| compound | space group | case | functional | result |
|---|---|---|---|---|
| cubic Pd6Zn2B | Fm-3m, #225 | (111) face, slab thickness = 13.7 Å | hybrid DFT (HSE06) | density of states within about 0.2 eV of the Fermi energy 0.143 states/eV per atom |
| orthorhombic FeZn2 | Cmcm, #63 | (110) face, slab thickness = 10.2 Å | hybrid DFT (HSE06) | density of states within about 0.2 eV of the Fermi energy 0.331 states/eV per atom; maximum local spin moment 3.069 μ_B |
| Ag3TeS3F | R3m | - | DFT (r2SCAN) | ΔH_f -0.38 eV/atom |
| hexagonal Pd2AsTe | P-6m2, #187 | (11-20) face, slab thickness = 6.0 Å | HSEsol | calculated band gap E_g 0.00 eV |